Calculations on Ti7Nb2 (P-6m2) (+0.8% uniaxial strain along [0001]) with DFT (PBE) yield a mean transverse strain of -0.189 %.
With DFT (PBE), we obtain for LaAgTa2O7 (I-4m2) (+1% uniaxial strain along [110]) a mean transverse strain of -0.355 %.
With DFT (PBEsol), we obtain for hexagonal Ba2H3NO6 (P-62m, hexagonal) (+1% axial strain in the [0001] direction) a mean transverse strain of -0.236 %.
With DFT (PBE), we obtain for Li3Bi (P63/mmc) (-2.4% uniaxial strain along [0001]) a mean transverse strain of 0.049 %.
With DFT (PBEsol), we obtain for trigonal HfNbSi2C4 (P3m1, trigonal) (+0.75% axial strain in the [0001] direction) a mean transverse strain of -0.190 %.
With DFT-LDA, we obtain for tetragonal Pt4AgCuIn2 (P4/mmm, tetragonal) (-4.5% axial strain in the [110] direction) a mean transverse strain of 1.505 %.
With DFT (PBEsol), we obtain for tetragonal YScN2 (P4/mmm, tetragonal) (+2% axial strain in the [110] direction) a mean transverse strain of -0.378 %.
Calculations on tetragonal PbSnSeTe (P4/mmm, tetragonal) (+1% axial strain in the [110] direction) with DFT-LDA yield a mean transverse strain of -0.041 %.
Calculations on Ni3In2S2 (R-3m) (+3% uniaxial strain along [0001]) with DFT (PBE) yield a mean transverse strain of -0.676 %.
Calculations on trigonal BAl5N5P (P3m1, trigonal) (+2.4% axial strain in the [0001] direction) with DFT-LDA yield a mean transverse strain of -0.399 %.
Calculations on hexagonal NbMoS4 (P-6m2, hexagonal) (+0.75% axial strain in the [11-20] direction) with PBE+D3(BJ) yield a mean transverse strain of -0.143 %.
Calculations on trigonal ordered WS0.5Se1.5 (P3m1, trigonal) (+1% axial strain in the [1-100] direction) with PBE+D3(BJ) yield a mean transverse strain of -0.154 %.
With DFT (PBE), we obtain for tetragonal Ni5Zn4Ga (P4/m, tetragonal) (-3.6% axial strain in the [001] direction) a mean transverse strain of 1.466 %.
Calculations on tetragonal ScGaAlN3 (I4mm, tetragonal) (-1.5% axial strain in the [110] direction) with DFT (PBE) yield a mean transverse strain of 0.445 %.
With r2SCAN meta-GGA, we obtain for trigonal ZrMoCN (P3m1, trigonal) (+1.5% axial strain in the [0001] direction) a mean transverse strain of -0.755 %.
With DFT (PBE), we obtain for trigonal RhCo (P-3m1, trigonal) (-1% axial strain in the [11-20] direction) a mean transverse strain of 0.273 %.